Computed values

Task: estimate the r²SCAN+rVV10 result for the (010) surface of orthorhombic PdGe (3.6 Å thick film) (remark: doubtful: it includes the strain energy of another functional's geometry).
Answer: surface energy 1.2 J/m2

Q: What does DFT (PBE) give for the (100) surface of PtNiGeSi (Pmn21) (5.3 Å film)?
A: The surface energy is 1.3 J/m2.

Q: What does MACE-MPA-0 (machine-learned potential) give for the (110) surface of RuFe2Ni (P4/mmm) (8.4 Å film) (remark: doubtful: the cells may differ in a second way, such as a distortion that only some of them made, so their differences needn't come from the stated change)?
A: The surface energy is 2.0 J/m2.

Q: What does DFT (PBE) give for the (11-20) surface of LaNiSnH<sub>2</sub> (P6<sub>3</sub>/mmc, no. 194) (8.9 Å thick film)?
A: The surface energy is 1.1 J/m2.

Q: What does MACE-MPA-0 (machine-learned potential) give for the (11-20) surface of Cs<sub>2</sub>O (R-3m, no. 166) (8.5 Å thick film)?
A: The surface energy is 0.1 J/m2.

Q: What does DFT (PBE) give for the (001) surface of WMo<sub>2</sub> (Fmmm, no. 69) (20.2 Å thick film)?
A: The surface energy is 2.9 J/m2.

Q: What does DFT (PBEsol) give for the (110) surface of HfPd2 (I4/mmm) (12.1 Å film) (remark: doubtful: it includes the strain energy of another functional's geometry)?
A: The surface energy is 1.7 J/m2.

Task: estimate the PBE+rVV10L result for the (11-20) surface of CdHgTe<sub>2</sub> (P3m1, no. 156) (11.7 Å thick film) (remark: doubtful: it includes the strain energy of another functional's geometry).
Answer: surface energy 0.2 J/m2

Q: What does PW91 give for the (110) surface of Nb<sub>2</sub>RhGa (Pmmm, no. 47) (6.9 Å thick film) (remark: doubtful: it includes the strain energy of another functional's geometry)?
A: The surface energy is 1.6 J/m2.

Task: estimate the MACE-MPA-0 (machine-learned potential) result for the (001) surface of PdNiSi2 (P21/m) (11.7 Å film).
Answer: surface energy 1.6 J/m2

Task: estimate the LAK result for the (11-20) surface of GaAlP<sub>2</sub> (R3m, no. 160) (7.8 Å thick film) (remark: doubtful: it includes the strain energy of another functional's geometry).
Answer: surface energy 1.0 J/m2

Q: What does optB88-vdW give for the (100) surface of Y2Pd2Pb (P4/mbm) (11.6 Å film) (remark: doubtful: it includes the strain energy of another functional's geometry)?
A: The surface energy is 1.3 J/m2.